Cs4Fe4O7F2 (space group P321) by DFT-r2SCAN → ρ 4.14 g/cm³, energy relative to competing phases 16 meV per atom, cohesive energy Ec 4.52 eV atom⁻¹
cubic RuBe (space group Pm-3m) by r²SCAN+rVV10 → ρ 8.65 g/cm³, cohesive energy Ec 5.43 eV atom⁻¹, electronic DOS g(EF) 0.884 per eV per atom
Li9Mg7N8 (space group F-43m) by DFT-r2SCAN → ρ 2.36 g/cm³, cohesive energy Ec 3.38 eV atom⁻¹, electronic DOS g(EF) 0.29 per eV per atom
BaPd2SnAs (space group I4/mmm) by DFT-r2SCAN → ρ 8.00 g/cm³, energy relative to competing phases 25 meV per atom, cohesive energy Ec 4.09 eV atom⁻¹, electronic DOS g(EF) 0.36 per eV per atom
NaYThS4 (space group I212121), no spin by DFT-r2SCAN → ρ 5.16 g/cm³, cohesive energy Ec 5.43 eV atom⁻¹
monoclinic MoSCl (space group P21/m) by r²SCAN+rVV10 → ρ 4.45 g/cm³, energy relative to competing phases 243 meV per atom, cohesive energy Ec 4.36 eV atom⁻¹
orthorhombic BaSiH2 (space group Pnma) by DFT-r2SCAN → ρ 3.74 g/cm³, energy relative to competing phases 58 meV per atom, cohesive energy Ec 3.26 eV atom⁻¹
monoclinic Zr3I5Cl (space group P21/m) by r²SCAN+rVV10 → ρ 5.65 g/cm³, energy relative to competing phases 39 meV per atom, cohesive energy Ec 4.12 eV atom⁻¹
monoclinic Lu4Ni (space group P21/c) by DFT-PBE → ρ 10.02 g/cm³, energy relative to competing phases 9 meV per atom, cohesive energy Ec 4.49 eV atom⁻¹, electronic DOS g(EF) 1.22 per eV per atom
rhombohedral CsH4IF4 (space group R3) by DFT-PBE → ρ 2.38 g/cm³, energy relative to competing phases 22 meV per atom, cohesive energy Ec 3.14 eV atom⁻¹
triclinic Hg3Au2S4 (space group P-1) by r²SCAN+rVV10 → ρ 8.01 g/cm³, cohesive energy Ec 2.55 eV atom⁻¹
rhombohedral La2Ni6Cu11 (space group R-3m) by DFT-r2SCAN → ρ 8.66 g/cm³, energy relative to competing phases 45 meV per atom, cohesive energy Ec 4.24 eV atom⁻¹, electronic DOS g(EF) 0.46 per eV per atom
SrCa2WO6 (space group R3) by DFT-r2SCAN → ρ 5.48 g/cm³, energy relative to competing phases 31 meV per atom, cohesive energy Ec 6.13 eV atom⁻¹
tetrahedral lithium iron(III) oxide by DFT-r2SCAN → ρ 3.60 g/cm³, energy relative to competing phases -73 meV per atom, cohesive energy Ec 4.91 eV atom⁻¹; vs experiment: LiFeO2 (cubic, Fm-3m): density 4.368 g/cm³ (single crystal)
hexagonal NaLi2Bi (space group P63/mmc) by DFT-PBE → ρ 4.07 g/cm³, energy relative to competing phases 80 meV per atom, cohesive energy Ec 2.13 eV atom⁻¹
Lu3YTeSe5 (space group Cm) by optB86b-vdW → ρ 6.73 g/cm³, energy relative to competing phases 5 meV per atom
orthorhombic PbNbSe3 (space group Pma2) by DFT-r2SCAN → ρ 6.72 g/cm³, energy relative to competing phases 47 meV per atom, cohesive energy Ec 4.19 eV atom⁻¹, electronic DOS g(EF) 0.38 per eV per atom
cubic RbNaGeF6 (space group F-43m) by r²SCAN+rVV10 → ρ 3.58 g/cm³, energy relative to competing phases 28 meV per atom, cohesive energy Ec 4.24 eV atom⁻¹
tetragonal Li3GaP2 (space group I-42d), no spin by DFT-PBE → ρ 2.57 g/cm³, cohesive energy Ec 3.06 eV atom⁻¹; vs experiment: Li3GaP2 (fluorite type): density 2.48 g/cm³
cubic Sr2BeTeO6 (space group Fm-3m) by DFT-r2SCAN → ρ 5.99 g/cm³, energy relative to competing phases 151 meV per atom, cohesive energy Ec 4.98 eV atom⁻¹
monoclinic manganese dioxide (space group P2/m) by r²SCAN+U → ρ 4.65 g/cm³, energy relative to competing phases 37 meV per atom; vs experiment: MnO2 (pyrolusite, P42/mnm): density 5 g/cm³
CsCl-type rubidium fluoride by r²SCAN+rVV10 → ρ 4.64 g/cm³, energy relative to competing phases 30 meV per atom, cohesive energy Ec 3.74 eV atom⁻¹; vs experiment: RbF (Fm-3m): cohesive energy 169.8 kcal/mol; RbF (rock salt, Fm-3m): density 3.843 g/cm³ (300 K, X-ray density)
orthorhombic ScWO4 (space group Pnc2) by r²SCAN+U → ρ 7.05 g/cm³, energy relative to competing phases 23 meV per atom
cubic Mg3NF3 (space group Pm-3m) by r²SCAN+rVV10 → ρ 3.24 g/cm³, energy relative to competing phases -16 meV per atom, cohesive energy Ec 4.70 eV atom⁻¹; vs experiment: density 3.18 g/cm³ (cubic, X-ray density, powder X-ray diffraction)